First-principles data

According to r2SCAN+rVV10, R-3m CaCN2(01-12) on P-62m NaO(10-10) has a W_sep of 0.753 J/m^2, a d_min (film–substrate) of 2.32 Å and a dipole-induced potential shift at the interface of 0.771 eV.